DFT results

clean RuAl(110), surface Ru atom (bonded to H, 6 Al and 4 Ru; level with the adsorbate-free surface's top heavy atom; one of 4 alike) beside reacted Si2H6 (split into 2 × SiH (on Ru) and 4 × H (on Ru)), adsorbed at a surface density of 1.00 × 10¹⁴ per cm² by RPBE ΔSCF on r²SCAN+rVV10 geometries (remark: its lab check passed, but had no case like this; other products may be lower) → core-level Ru 3d5/2 binding-energy shift (relative to the substrate's own line) -0.04 eV